Simulation summary

Calculations on a Zn atom (bonded to 3 O at 1.85 to 1.92 Å) in amorphous Ga-Zn mixed oxide with a molar Ga-to-Zn ratio of 1:2 (defect-free quenched configuration #5) with HSE06 on r2SCAN geometries (remark: such values missed their lab check; a learned potential made the glass) yield a quadrupole coupling C_Q of ⁶⁷Zn of 57.6 MHz.